Computed values

The (01-12) surface of SrLaTa2O3N3 [R32] was studied in DFT (r2SCAN), where its surface energy γ equals 1.4 J/m2.

Within hybrid DFT (HSE06), Y4InN3 [Cmcm] is found to have a calculated bandgap of 0.0 eV.